reaction Ru(PhEt)* → Ru(cyclo[C(CH2CH2)CHCHCHCHCH])* + H* on Ru(10-15), PhEt: ethylbenzene | RPBE//rev-vdW-DF2 (remark: this method puts whole depositions too far uphill) | ΔE_rxn (species adsorbed separately): -0.35 eV
clean Mo(110), reaction MoO2Cl2 → MoO2Cl* + Cl* at a full inhibitor layer of acetic acid (bound by AcOH → C2H3O* + O* + ½ H2; 3.9 per nm²), 1.54 nm² cell | r²SCAN+rVV10 (remark: not checked against measurements) | adsorbed-product state energy with respect to the isolated reactants: -1.28 eV
C–H scission step C5H5(a) → cyclo[CCHCHCHCH](a) + H(a) on the RhAl(110) slab with Al/Rh termination | RPBE//rev-vdW-DF2 (remark: not checked against measurements) | ΔE_rxn (species adsorbed separately): 0.54 eV
SiBr2I2* → SiBrI2* + Br* on the Si-terminated (10-11) surface of hexagonal MoSi2 | RPBE//rev-vdW-DF2 (remark: not checked against measurements; the surface itself rearranges) | ΔE_rxn (species adsorbed separately): -0.66 eV
the reaction CH3CC* → CH2CC* + H* on Al/Co-terminated CoAl(110) | RPBE//rev-vdW-DF2 (remark: not checked against measurements) | ΔE_rxn (species adsorbed separately): 0.19 eV
fragmentation CHCHCHC(a) → CHCHC(a) + CH(a) on (210)-oriented HfSi with silicon termination (axis convention b < c < a) | optB88-vdW//rev-vdW-DF2 (remark: not checked against measurements) | ΔE_rxn (species adsorbed separately): 0.21 eV
BPSG dielectric containing three boron and two phosphorus atoms per 14 silicon atoms (represented by Si28B6P4O75), reaction P=O + H2O → P(OH)-OH of one molecule with one P=O bond, mean over 3 typical bonds | PBE0-D3(BJ) on r²SCAN+rVV10 geometries (remark: the same calculation in r2SCAN+rVV10 missed its lab check on reaction energies; the glass is a bond-switching model) | energy change on reaction, starting from the free gas and the gas-free glass (negative when favoured): 0.02 eV
otherwise hydrogen-covered (000-1) face of 4H-SiC with bilayer steps, reaction SiHCl(g) → SiHCl* (addition to dangling bonds; one Si atom bonds to the bare site) at a bare Si atom at a step's edge, a neighbouring Si bears H, 2.62 nm² cell | r²SCAN+rVV10 (remark: not checked against measurements) | reaction energy from separated reactants to product: -2.38 eV
ligand dissociation AlH(N(CH3)3)* → AlH* + N(CH3)3* on the Al/Ir-terminated (110) facet of IrAl | rev-vdW-DF2 (remark: this method puts whole depositions too far uphill; a bond is so stretched that an adsorbate may be little more than its pieces) | ΔE_rxn (species adsorbed separately): 0.25 eV
the reaction CH3CO* → CH3* + CO* on W(110) | rev-vdW-DF2 (remark: not checked against measurements) | ΔE_rxn (species adsorbed separately): 0.08 eV
reaction Ti(N(CH3)2)2* + H* → Ti(N(CH3)2)* + HN(CH3)2* on Si-terminated C54-TiSi2(111) | RPBE//rev-vdW-DF2 (remark: this method puts whole depositions too far uphill) | ΔE_rxn (species adsorbed separately): -0.23 eV
bare Cu(111), reaction SiH2I2 → SiH2I* + I*, 0.88 nm² cell | r²SCAN+rVV10 (remark: not checked against measurements) | adsorbed-product state energy with respect to the isolated reactants: -2.66 eV
the reaction 2 NH2* → NH3* + NH* on Hf/N-terminated HfN(100) | optB88-vdW//rev-vdW-DF2 (remark: not checked against measurements; the program warned about an electronic state) | ΔE_rxn (species adsorbed separately): 1.06 eV
amorphous SiO2 with a methylated surface, used as a model of SiOCH, having 2.8 Si-CH3 and 1.4 OH per square nanometer, reaction O-H* + WCl5 → O-WCl4* + HCl, 1.45 nm² cell | HSE06-D3(BJ)//r²SCAN+rVV10 with a ωB97M-V cluster correction (remark: not checked against measurements; one patch of a glass that a learned potential made; the slab may have a lower form) | adsorbed-product state energy with respect to the isolated reactants: -0.88 eV | reaction energy from the separated reactants to the separated products: -0.70 eV | desorption energy of the gaseous by-product: 0.18 eV
clean TiN(100) surface, reaction MoOCl4 → MoOCl3* + Cl* at a full inhibitor layer of butanethiol (bound by BuSH → C4H9S* + ½ H2; 5.6 per nm²), less one molecule per cell,, 1.78 nm² cell | rev-vdW-DF2//r²SCAN+rVV10 (remark: not checked against measurements; other bonds change too; the inhibitors move aside, over an unknown barrier; the reference layer relaxed to a lower form) | adsorbed-product state energy with respect to the isolated reactants: -1.42 eV
amorphous HfO2 film surface with an areal OH density of 6.7/nm², reaction [C2H3O2]* + HfCp2Me2 → Me* + [C2H3O2]Hf(C5H5)2Me* (HfCp2Me2 = bis(cyclopentadienyl)dimethylhafnium) at a full inhibitor layer of acetic acid (bound by AcOH + OH* → C2H3O2* + H2O; 6.7 per nm²), less one molecule per cell,, 1.19 nm² cell | optB88-vdW//r²SCAN+rVV10 (remark: not checked against measurements; one patch of a glass that a learned potential made) | adsorbed-product state energy with respect to the isolated reactants: 0.35 eV